Simulation summary

HSE06@PBE run on H2SeO4 in P212121, -0.5% uniaxial strain along [010] finished: calculated smallest direct gap = 5.730 eV